Computed values

Formula & Case & Method & Remark & Result \\
\hline
amorphous InGaZnO4 with 6.9 OH per nm² & inhibitor layer of butanethiol (bound by BuSH + OH* → C4H9S* + H2O), 1.16 nm² cell & optB88-vdW//r2SCAN+rVV10 & r2SCAN+rVV10 missed its lab check on layers' densities and losses; one patch of a glass that a learned potential made; the slab has a lower form & saturation coverage (until sites run out or further molecules gain over 1.0 eV less than the first) 6.0 molecules per nm² \\
Mo(110) with a (2×1) overlayer of 0.5 ML O in threefold hollow sites & inhibitor layer of (dimethylamino)trimethylsilane (bound by SiMe3(NMe2) → SiC3H9* + C2H6N*), simulation cell cross-section 1.82 nm² & r2SCAN+rVV10 & this method missed its lab check on layers' densities and losses; sensitive to the site & saturation coverage (until sites run out or further molecules gain over 0.6 eV less than the first) 1.1 molecules per nm² \\
hydroxylated monoclinic ZrO2(-111), with 4.5 bridging OH per nm² & inhibitor layer of pyridine (bound by pyridine → pyridine*), 1.33 nm² cell & ωB97M-V//r2SCAN+rVV10 & r2SCAN+rVV10 missed its lab check on layers' densities and losses; this layer may not form & saturation coverage (until sites run out or further molecules gain over 0.5 eV less than the first) 3.8 molecules per nm² \\
clean W(110) & inhibitor layer of trimethylamine (bound by NMe3 → C3H8N* + ½ H2), simulation cell cross-section 1.48 nm² & RPBE//r2SCAN+rVV10 & r2SCAN+rVV10 missed its lab check on layers' densities and losses; its electronic state is in doubt & saturation coverage (until sites run out or further molecules gain over 1.2 eV less than the first) 2.7 molecules per nm² \\